trigonal Sn₂Sb₂STe₄ (P-3m1, no. 164) / LAK / calculated lowest direct band-gap energy E_dir: 0.302 eV
orthorhombic Zr₂GaP (Cmcm, no. 63) / r²SCAN / DOS near E_F (about ±0.2 eV): 0.392 states/eV per atom
hexagonal MgCN₂ (P6₃/mmc, no. 194), +1.5% [1-100]/[11-20] shear strain / HSE / calculated band gap: 4.90 eV
rhombohedral MgLa₂HfO₆ (R-3, no. 148), using the MgLa₂GeO₆ cell parameters / GGA-PBEsol / calculated lowest direct band-gap energy E_dir: 4.680 eV